Simulation summary

When CH3O-covered Rh(100) (periodic surface cell of 1.16 square nanometres) is calculated with rev-vdW-DF2 (remark: the surface itself rearranges; at best metastable in rev-vdW-DF2; a forced packing, past saturation), the electron work function at a surface coverage of 12.0 nm⁻² is 3.91 eV and the average Bader charge per adsorbate at a coverage of 12.0 nm⁻² is -0.44 e.